Computed values

At the HSE06 level, the (100) facet of ZnAlNO [Pca21] (5.5-Å-thick slab) shows an electron affinity of 2.7 eV.
According to HSEsol, the (010) facet of Rb2AgTaS4 [Fddd] (10.1-Å-thick slab) has a calculated band gap of 2.6 eV.
According to r2SCAN, a neutral W-on-Mo antisite in Nb2WMo [P4/mmm] (32-atom cell, from the pure elements) has a formation energy of 0.2 eV.
According to DD-RSH-CAM, strontium molybdate (SrMoO4) [C2/c] has a calculated widest gap near the Fermi level of 7.077 eV and a calculated gap between filled and empty levels of 7.077 eV.
At the optB88-vdW level, iridium incorporated on the cobalt sublattice in Mg2Co3CuO8 [R3m] (1 out of 6) (remark: doubtful: the moment doesn't fit the electron count, so bands are partly filled on this k-mesh) shows a calculated widest gap near the Fermi level of 0.296 eV and a calculated gap between filled and empty levels of 0.000 eV.
According to r²SCAN+rVV10, Ni8N [Fm-3m] has a magnetic moment of 0.4 μB/atom.
According to r²SCAN+SOC, the (11-20) facet of Ti4BiN2S [P-6m2] (4.8-Å-thick slab) has a density of states within about 0.2 eV of the Fermi level of 0.657 states/eV per atom.
At the HSE06 level, InGa2P3 [Pm] shows a calculated widest gap near the Fermi level of 1.955 eV and a calculated gap between filled and empty levels of 1.955 eV.
At the rVV10 level, a free-standing 2D crystal of GeBi2S4 [R-3m] (number of layers: 2) shows an electron effective mass of 0.16 m_e.
At the PET-OMat-S (machine-learned potential) level, CuAg3Si2Se6 [P1] shows a shear modulus (Hill average) of 15.16 GPa, a Young's modulus (Hill average) of 41.24 GPa, a highest zone-centre vibration of the computed cell of 423.6 cm⁻¹, an energy of mixing from Cu2SiSe3 and Ag2SiSe3 in the Cm structure of 6.985 meV/atom, a Poisson's ratio (Hill average) of 0.360 and a longitudinal speed of sound in a polycrystal of 3.654 km/s.
According to r2SCAN, N substituting for O in Ni2SiO4 [Fd-3m] (1 in 16) has a calculated widest gap near the Fermi level of 1.099 eV and a calculated gap between filled and empty levels of 0.000 eV.
At the HSE06 level, the (001) surface of TiMnO4 [P2/c] (9.7 Å film) (remark: not the ground state) shows a largest spin moment on one atom of 2.692 μB.
According to r2SCAN, YCuMoWO8 [P1] has an electron effective mass of 1.85 m_e.
At the r2SCAN level, a neutral nitrogen vacancy (next to 3 Ge) in ZrGe5N8 [I-4] (28 atoms per supercell, pure elements as reference) shows a formation energy of 2.6 eV.
At the r²SCAN+SOC level, B substituting for C (site 4 of 4) in Hf3Ta4C7 [R-3m] (14.3% B) shows a density of states within about 0.4 eV of the Fermi level of 0.243 states/eV per atom.
At the PBEsol level, Hf3Co2Au3 [P-62m] shows a lowest optical phonon at the zone centre (negative if imaginary) of 74.78 cm⁻¹.
At the LDA level, BaMg6Zn4 [P-6m2] shows a density of states within about 0.4 eV of the Fermi level of 0.407 states/eV per atom.
According to PBEsol, the (11-20) facet of CaLaPd4Ga2 [P-6m2] (4.4-Å-thick slab) has a surface energy of 1.1 J/m2.
According to revTPSS, Sn5Ge5Si2 [Pm] has a density of states within about 0.4 eV of the Fermi level of 0.071 states/eV per atom.
At the r2SCAN level, the (101) facet of Co2ZnAl3 [P4/mmm] (5.5-Å-thick slab) shows a magnetic moment of 0.3 μB/atom.
At the HSE06 level, La3Rh9P2 [P-3m1] shows a density of states within about 0.4 eV of the Fermi level of 0.515 states/eV per atom.
According to r2SCAN, a (010) film of CaAuZn2 (about 10 Å thick (on the ordered crystal's own axes)) has a calculated band gap of 0.0 eV.
At the HISS+SOC level, the (100) surface of K3BiO4 [P-1] (12.1 Å film) shows a calculated band gap of 3.6 eV.
At the HSE06 level, the (101) facet of Hf2Ti4In2C [I4/mmm] (19.6-Å-thick slab) shows a density of states within about 0.2 eV of the Fermi level of 0.586 states/eV per atom.
According to PBEsol, the (11-20) surface of Al2AsSb [P3m1] (10.4 Å film) has an electron affinity of 4.0 eV.
At the HSE06 level, Nb3AsTe3 [P63/m] shows a density of states within about 0.4 eV of the Fermi level of 0.289 states/eV per atom.
At the PBEsol level, germanium incorporated on the arsenic sublattice in InGaAsSb [I212121] (25% Ge substitution) shows a lattice constant a of 6.069 Å, a lattice constant b of 6.067 Å, a lattice constant c of 12.27 Å, a mean distance from the doped site to its 4 nearest neighbours of 2.537 Å and a change in volume per atom of -0.138 %.
At the r²SCAN+SOC level, the (100) surface of Ag4Cu3 [I4mm] (5.6 Å film) (remark: doubtful: the cells may differ in a second way, such as a distortion that only some of them made, so their differences needn't come from the stated change) shows a density of states within about 0.2 eV of the Fermi level of 0.297 states/eV per atom.
At the HSE06 level, a neutral sulfur vacancy in RbNaZnS2 [C2/c] (30 atoms per supercell, pure elements as reference) (remark: doubtful: it includes the strain energy of another functional's geometry) shows a formation energy of 3.7 eV.
According to TASK, the (010) facet of MgAgInSe3 [Cm] (6.4-Å-thick slab) has an ionization potential of 5.6 eV.
According to r2SCAN, HfNb2Ga2 [P4/mbm] has a density of states within about 0.2 eV of the Fermi level of 0.604 states/eV per atom.
According to r²SCAN+SOC, zirconium incorporated on the hafnium sublattice in HfTi5C3 [C2/m] (1 out of 4) has a density of states within about 0.4 eV of the Fermi level of 0.612 states/eV per atom.